Computed values

Formula; Symmetry; Case; Functional; Remark; Result; experiment
C20H16Br4FeS8Se8; P-1; -0.5% axial strain in the [010] direction; rVV10; -; net magnetic moment 0.08 μB/atom; -
AgInSn; C2/m; -1% uniaxial strain along [001]; PET-MAD-S 1.6 (machine-learned potential); -; volume 24.7 Å³/atom; -
Sn2CdS3; I4/mmm; I4/mmm order; PBEsol; -; density of states within about 0.4 eV of the Fermi level 0.101 states/eV per atom; -
Ti2Pt3Rh3 intermetallic; R-3m; constrained to the Ti2Zn3Rh3 lattice; r2SCAN; -; "mean distance to the nearest neighbour 2.668 Å; mean distance from the Pt site to its 12 nearest neighbours 2.716 Å"; -
iron aluminum tin carbide (Fe6AlSnC2); P4/mmm; P4/mmm configuration, 33% heteroatomic pairs; HSE06; -; "density of states within about 0.4 eV of the Fermi level 0.293 states/eV per atom; spin polarisation near the Fermi level -38.56 %; largest spin moment on one atom 2.570 μB"; -
fcc nickel; -; -; PBEsol; -; "density of states within about 0.2 eV of the Fermi level 1.684 states/eV per atom; mean Fermi velocity 2.801 10⁵ m/s; spin polarisation near the Fermi level -80.01 %; largest spin moment on one atom 0.604 μB"; ordered moment = 0.6 μB (fcc, for Ni, 0 K, neutron diffraction)
BaRh2Sb2; I4/mmm; -; PBEsol; -; density of states within about 0.2 eV of the Fermi level 0.734 states/eV per atom; -
ordered Al0.875In0.125P; P-3m1; -; MACE-MPA-0 (machine-learned potential); -; volume 16.9 Å³/atom; -
C16H28CuN2O2; C2/c; -; PBEsol+SOC; -; "largest spin moment on one atom 0.519 μB; largest orbital moment on one atom, in size 0.084 μB"; -
zirconium chromium nitride (ZrCrN2); P-6; -; PET-OMat-S (machine-learned potential); -; "shear modulus (Hill average) 96.64 GPa; Young's modulus (Hill average) 249.7 GPa; elastic constant C11 335.4 GPa; elastic constant C12 165.0 GPa; elastic constant C13 101.6 GPa; elastic constant C33 391.3 GPa"; -
CaBi2O6; P-31m; -; WC; -; volume 15.0 Å³/atom; -
VFe3; Pm-3n; -; WC; doubtful; net magnetic moment 1.31 μB/atom; -